Relaxed structures from a DFT study of C2H4 adsorbed on Al/Rh-terminated RhAl(110) precovered with 4.0 Al(CH3) per nm²

They can include metastable forms and reference structures, such as a clean host or a free molecule. Learned potentials proposed many of the starting structures, and made any amorphous part.

A slab (Al36C6H16Rh32), relaxed in rev-vdW-DF2 with the first 32 atoms held:
90
Lattice="10.3569 0 0 -3.4523 9.7646 0 0 0 25" pbc="T T F"
Rh 0.863 1.221 6
Al 3.452 1.221 6
Rh 6.042 1.221 6
Al 8.631 1.221 6
Al 0 3.662 6
Rh 2.589 3.662 6
Al 5.178 3.662 6
Rh 7.768 3.662 6
Rh -0.863 6.103 6
Al 1.726 6.103 6
Rh 4.315 6.103 6
Al 6.905 6.103 6
Al -1.726 8.544 6
Rh 0.863 8.544 6
Al 3.452 8.544 6
Rh 6.042 8.544 6
Al 0 0 8.114
Rh 2.589 0 8.114
Al 5.178 0 8.114
Rh 7.768 0 8.114
Rh -0.863 2.441 8.114
Al 1.726 2.441 8.114
Rh 4.315 2.441 8.114
Al 6.905 2.441 8.114
Al -1.726 4.882 8.114
Rh 0.863 4.882 8.114
Al 3.452 4.882 8.114
Rh 6.042 4.882 8.114
Rh -2.589 7.324 8.114
Al 0 7.324 8.114
Rh 2.589 7.324 8.114
Al 5.179 7.324 8.114
Rh 0.852 1.234 10.221
Al 3.473 1.241 10.238
Rh 6.059 1.211 10.184
Al 8.629 1.228 10.226
Al 5.158 3.642 10.238
Rh 7.779 3.649 10.221
Al 0.002 3.654 10.226
Rh 2.572 3.671 10.185
Rh -0.88 6.113 10.207
Rh 4.295 6.118 10.227
Al 6.9 6.105 10.236
Al -1.722 8.542 10.236
Rh 0.883 8.529 10.227
Rh 6.058 8.534 10.207
Al 1.745 6.114 10.259
Al 3.433 8.533 10.259
Al 0.001 0.003 12.319
Rh 7.781 0.064 12.29
Rh 4.315 2.441 12.269
Rh 0.85 4.818 12.29
Rh 6.044 4.93 12.299
Al 8.629 4.88 12.319
Al 0.03 7.266 12.338
Al 5.148 7.381 12.338
Rh -0.865 9.717 12.299
Al 5.166 0.041 12.414
Al 1.798 2.379 12.407
Al 6.832 2.503 12.408
Al 3.465 4.842 12.414
Rh -0.863 2.441 12.457
Rh -2.589 7.324 12.468
Rh 2.589 7.324 12.492
Al 8.525 1.111 14.313
Al 0.106 3.771 14.313
Al 6.802 5.96 14.317
Al -1.623 8.688 14.317
C 3.19 6.952 14.592
C 1.989 7.695 14.592
H 3.164 5.896 14.877
H 1.064 7.178 14.87
H 4.114 7.469 14.87
H 2.014 8.752 14.877
C 8.418 0.947 16.268
C 0.214 3.932 16.269
C 6.719 5.841 16.278
C -1.538 8.81 16.278
H 7.923 0.005 16.554
H 0.708 4.874 16.556
H 6.157 4.945 16.586
H -0.977 9.707 16.583
H 9.411 0.969 16.744
H 7.829 1.775 16.699
H 0.803 3.103 16.697
H -0.779 3.908 16.745
H 7.724 5.788 16.727
H 6.217 6.721 16.713
H -1.035 7.931 16.714
H -2.543 8.863 16.727

A slab (Al36C6H16Rh32), relaxed in rev-vdW-DF2 with the first 32 atoms held:
90
Lattice="10.3569 0 0 -3.4523 9.7646 0 0 0 25" pbc="T T F"
Rh 0.863 1.221 6
Al 3.452 1.221 6
Rh 6.042 1.221 6
Al 8.631 1.221 6
Al 0 3.662 6
Rh 2.589 3.662 6
Al 5.178 3.662 6
Rh 7.768 3.662 6
Rh -0.863 6.103 6
Al 1.726 6.103 6
Rh 4.315 6.103 6
Al 6.905 6.103 6
Al -1.726 8.544 6
Rh 0.863 8.544 6
Al 3.452 8.544 6
Rh 6.042 8.544 6
Al 0 0 8.114
Rh 2.589 0 8.114
Al 5.178 0 8.114
Rh 7.768 0 8.114
Rh -0.863 2.441 8.114
Al 1.726 2.441 8.114
Rh 4.315 2.441 8.114
Al 6.905 2.441 8.114
Al -1.726 4.882 8.114
Rh 0.863 4.882 8.114
Al 3.452 4.882 8.114
Rh 6.042 4.882 8.114
Rh -2.589 7.324 8.114
Al 0 7.324 8.114
Rh 2.589 7.324 8.114
Al 5.179 7.324 8.114
Rh 0.853 1.237 10.222
Al 3.457 1.22 10.236
Rh 6.039 1.218 10.19
Al 8.632 1.223 10.221
Al -0.003 3.657 10.228
Rh 2.585 3.656 10.191
Al 5.173 3.664 10.243
Rh 7.787 3.658 10.222
Rh -0.867 6.097 10.191
Rh 4.298 6.123 10.229
Al 6.903 6.107 10.237
Al -1.722 8.539 10.243
Rh 0.887 8.535 10.229
Rh 6.04 8.541 10.19
Al 1.737 6.118 10.257
Al 3.442 8.529 10.262
Rh 7.796 0.041 12.284
Al 6.893 2.447 12.318
Rh 4.333 2.469 12.326
Rh 0.821 4.822 12.285
Al 3.391 4.885 12.334
Rh 6.002 4.87 12.321
Rh -2.569 7.35 12.326
Al 0.023 7.267 12.334
Rh -0.861 9.724 12.321
Al -3.443 9.756 12.318
Al 5.172 0.046 12.422
Al 1.799 2.387 12.416
Al 8.556 4.933 12.416
Al 5.224 7.333 12.422
Rh -0.859 2.447 12.458
Rh 2.603 7.344 12.494
Al 8.542 1.096 14.302
Al 5.17 3.673 14.278
Al 0.089 3.788 14.319
Al -1.712 8.541 14.278
C 3.19 6.951 14.597
C 2.037 7.765 14.597
H 3.081 5.898 14.873
H 1.081 7.311 14.873
H 4.152 7.39 14.879
H 2.129 8.819 14.879
C 5.136 3.679 16.244
C -1.692 8.511 16.244
C 8.434 0.949 16.259
C 0.206 3.961 16.272
H 0.828 4.828 16.548
H 7.817 0.084 16.554
H 5.464 2.706 16.646
H 4.11 3.851 16.613
H -1.207 7.592 16.614
H -2.718 8.519 16.647
H 9.432 0.821 16.71
H 7.987 1.851 16.708
H 0.654 3.066 16.734
H -0.788 4.103 16.727
H 5.784 4.462 16.666
H -1.151 9.373 16.664

A slab (Al36C6H16Rh32), relaxed in rev-vdW-DF2 with the first 32 atoms held:
90
Lattice="10.3569 0 0 -3.4523 9.7646 0 0 0 25" pbc="T T F"
Rh 0.863 1.221 6
Al 3.452 1.221 6
Rh 6.042 1.221 6
Al 8.631 1.221 6
Al 0 3.662 6
Rh 2.589 3.662 6
Al 5.178 3.662 6
Rh 7.768 3.662 6
Rh -0.863 6.103 6
Al 1.726 6.103 6
Rh 4.315 6.103 6
Al 6.905 6.103 6
Al -1.726 8.544 6
Rh 0.863 8.544 6
Al 3.452 8.544 6
Rh 6.042 8.544 6
Al 0 0 8.114
Rh 2.589 0 8.114
Al 5.178 0 8.114
Rh 7.768 0 8.114
Rh -0.863 2.441 8.114
Al 1.726 2.441 8.114
Rh 4.315 2.441 8.114
Al 6.905 2.441 8.114
Al -1.726 4.882 8.114
Rh 0.863 4.882 8.114
Al 3.452 4.882 8.114
Rh 6.042 4.882 8.114
Rh -2.589 7.324 8.114
Al 0 7.324 8.114
Rh 2.589 7.324 8.114
Al 5.179 7.324 8.114
Rh 0.859 1.219 10.19
Rh 6.005 1.246 10.226
Al 8.614 1.204 10.236
Al 0.002 3.656 10.236
Rh 2.594 3.658 10.25
Rh 7.769 3.662 10.188
Rh -0.86 6.101 10.238
Al 1.732 6.103 10.236
Rh 4.316 6.108 10.19
Al 6.901 6.109 10.224
Al -1.733 8.545 10.224
Rh 0.863 8.543 10.189
Rh 6.074 8.521 10.22
Al 3.462 8.566 10.236
Al 3.467 1.231 10.259
Al 5.174 3.644 10.259
Rh 7.743 0.017 12.258
Al 1.75 2.375 12.339
Rh -0.843 2.477 12.305
Al 3.523 4.882 12.337
Rh 6.076 4.933 12.282
Al 8.625 4.878 12.325
Al 0.003 7.329 12.327
Rh 2.563 7.292 12.304
Rh -0.9 9.715 12.283
Al 10.282 0.06 12.401
Al 6.951 2.461 12.413
Al 5.097 7.375 12.401
Al 1.723 9.714 12.413
Rh 4.338 2.425 12.499
Rh 0.88 4.87 12.462
Rh 7.747 7.338 12.466
Al -0.084 3.521 14.319
Al 6.781 5.996 14.312
Al 1.842 6.223 14.319
Al -1.666 8.694 14.312
C 4.944 2.003 14.601
C 3.787 2.811 14.608
H 4.857 0.947 14.872
H 2.834 2.354 14.889
H 5.906 2.45 14.871
H 3.887 3.864 14.889
C -0.161 3.376 16.279
C 6.655 5.83 16.266
C 1.959 6.339 16.278
C -1.575 8.882 16.267
H 5.966 5.015 16.544
H -0.934 2.65 16.578
H 2.708 7.092 16.57
H -0.803 9.615 16.553
H 0.802 3.023 16.685
H 2.24 5.378 16.737
H 7.635 5.605 16.719
H 0.993 6.64 16.718
H 6.283 6.758 16.729
H -2.54 9.241 16.664
H -0.385 4.338 16.766
H -1.345 7.932 16.775

A slab (Al36C6H16Rh32), relaxed in rev-vdW-DF2 with the first 32 atoms held:
90
Lattice="10.3569 0 0 -3.4523 9.7646 0 0 0 25" pbc="T T F"
Rh 0.863 1.221 6
Al 3.452 1.221 6
Rh 6.042 1.221 6
Al 8.631 1.221 6
Al 0 3.662 6
Rh 2.589 3.662 6
Al 5.178 3.662 6
Rh 7.768 3.662 6
Rh -0.863 6.103 6
Al 1.726 6.103 6
Rh 4.315 6.103 6
Al 6.905 6.103 6
Al -1.726 8.544 6
Rh 0.863 8.544 6
Al 3.452 8.544 6
Rh 6.042 8.544 6
Al 0 0 8.114
Rh 2.589 0 8.114
Al 5.178 0 8.114
Rh 7.768 0 8.114
Rh -0.863 2.441 8.114
Al 1.726 2.441 8.114
Rh 4.315 2.441 8.114
Al 6.905 2.441 8.114
Al -1.726 4.882 8.114
Rh 0.863 4.882 8.114
Al 3.452 4.882 8.114
Rh 6.042 4.882 8.114
Rh -2.589 7.324 8.114
Al 0 7.324 8.114
Rh 2.589 7.324 8.114
Al 5.179 7.324 8.114
Rh 0.866 1.219 10.238
Al 3.459 1.22 10.236
Rh 6.042 1.226 10.19
Al 8.627 1.227 10.224
Rh 7.8 3.639 10.22
Al -0.007 3.663 10.224
Rh 2.589 3.661 10.189
Al 5.188 3.683 10.236
Rh -0.868 6.101 10.19
Rh 4.279 6.129 10.226
Al 6.887 6.087 10.236
Al -1.724 8.538 10.236
Rh 0.868 8.541 10.25
Rh 6.042 8.544 10.188
Al 1.741 6.113 10.259
Al 3.448 8.526 10.259
Al 5.249 -0.001 12.337
Rh 7.802 0.051 12.282
Al 1.729 2.447 12.327
Rh 4.289 2.41 12.304
Rh 0.826 4.833 12.283
Rh 6.017 4.9 12.258
Al 0.024 7.257 12.339
Rh -2.569 7.359 12.305
Al 6.899 9.76 12.325
Al 6.823 2.492 12.401
Al 3.449 4.832 12.413
Al 8.556 4.943 12.401
Al 5.225 7.343 12.413
Rh 9.473 2.456 12.466
Rh 2.612 7.308 12.499
Rh -0.846 9.752 12.462
Al 8.507 1.114 14.312
Al 3.567 1.341 14.319
Al 0.06 3.812 14.312
Al -1.809 8.403 14.319
C 3.218 6.886 14.6
C 2.061 7.693 14.608
H 3.132 5.829 14.871
H 1.108 7.235 14.889
H 4.179 7.333 14.871
H 2.16 8.745 14.889
C 8.379 0.95 16.266
C 3.68 1.46 16.279
C 0.151 4.003 16.267
C -1.885 8.256 16.279
H 7.69 0.136 16.544
H 4.423 2.217 16.572
H 0.929 4.73 16.552
H -2.651 7.524 16.578
H 3.966 0.5 16.738
H 9.359 0.725 16.72
H 2.711 1.754 16.716
H 8.008 1.879 16.728
H -0.811 4.372 16.661
H -0.918 7.912 16.685
H 0.371 3.052 16.777
H -2.116 9.216 16.766

A slab (Al36C4H12Rh32), relaxed in rev-vdW-DF2 with the first 32 atoms held:
84
Lattice="10.3569 0 0 -3.4523 9.7646 0 0 0 25" pbc="T T F"
Rh 0.863 1.221 6
Al 3.452 1.221 6
Rh 6.042 1.221 6
Al 8.631 1.221 6
Al 0 3.662 6
Rh 2.589 3.662 6
Al 5.178 3.662 6
Rh 7.768 3.662 6
Rh -0.863 6.103 6
Al 1.726 6.103 6
Rh 4.315 6.103 6
Al 6.905 6.103 6
Al -1.726 8.544 6
Rh 0.863 8.544 6
Al 3.452 8.544 6
Rh 6.042 8.544 6
Al 0 0 8.114
Rh 2.589 0 8.114
Al 5.178 0 8.114
Rh 7.768 0 8.114
Rh -0.863 2.441 8.114
Al 1.726 2.441 8.114
Rh 4.315 2.441 8.114
Al 6.905 2.441 8.114
Al -1.726 4.882 8.114
Rh 0.863 4.882 8.114
Al 3.452 4.882 8.114
Rh 6.042 4.882 8.114
Rh -2.589 7.324 8.114
Al 0 7.324 8.114
Rh 2.589 7.324 8.114
Al 5.179 7.324 8.114
Rh 0.853 1.237 10.218
Al 3.46 1.217 10.245
Rh 6.04 1.215 10.194
Al 8.628 1.216 10.241
Al 0 3.662 10.245
Rh 2.586 3.659 10.198
Rh 7.787 3.658 10.218
Rh -0.865 6.099 10.198
Al 1.743 6.126 10.246
Rh 4.333 6.095 10.192
Al 6.898 6.109 10.246
Al 3.437 8.523 10.243
Rh 6.037 8.54 10.195
Rh 0.85 8.558 10.192
Al 5.172 3.666 10.252
Al -1.72 8.539 10.252
Rh 7.779 0.016 12.306
Al 6.894 2.445 12.315
Rh 4.336 2.464 12.322
Rh 0.831 4.836 12.299
Rh 6 4.872 12.336
Rh 2.607 7.348 12.27
Rh -2.574 7.351 12.324
Rh -0.858 9.723 12.334
Al -3.445 9.756 12.316
Al 1.801 2.392 12.415
Al 3.382 4.925 12.394
Al 8.56 4.937 12.415
Al 0.064 7.272 12.393
Al 5.186 0.012 12.525
Rh -0.861 2.445 12.466
Al 5.188 7.335 12.526
Al 8.526 1.075 14.316
Al 5.156 3.66 14.29
Al 0.097 3.801 14.331
Al -1.714 8.525 14.29
C 8.441 0.968 16.273
C 5.149 3.626 16.251
C 0.191 3.936 16.286
C -1.73 8.515 16.251
H 7.865 0.082 16.582
H 5.152 2.592 16.631
H 4.24 4.119 16.635
H 0.776 4.822 16.578
H -1.103 7.692 16.633
H -2.749 8.36 16.64
H 9.445 0.898 16.721
H 7.953 1.859 16.702
H 0.673 3.049 16.728
H -0.811 4.024 16.736
H 6.018 4.155 16.674
H -1.339 9.457 16.668
